DFT results

HSE gives La on Hf's site next to Ta on Hf's site in HfZrO4 (Pc) (polar orthorhombic phase, Hf and Zr in alternate (001) planes, charge +1, spin 1/2, about C1 symmetry, nucleus: Ta with 7 O at 1.87 to 2.27 Å, part of the defect, 3.75 Å from the atom with the most spin) (remark: transition-metal guests' couplings missed their lab check; a lower, rearranged state exists; the PAW potential made test molecules' isotropic parts too large; the isotropic part lacks core polarization; in a test radical the isotropic part was over 25% off the all-electron value) a principal ¹⁸¹Ta hyperfine value (smallest in size) of -0.23 MHz, a principal ¹⁸¹Ta hyperfine value (middle in size) of -0.37 MHz and a principal ¹⁸¹Ta hyperfine value (largest in size) of -0.67 MHz.